At the TPSS level, W substituting for As (3-fold site) in As2Se3 (C2/m) (1 in 12) (remark: doubtful: it includes the strain energy of another functional's geometry) shows a substitution energy of 1.7 eV.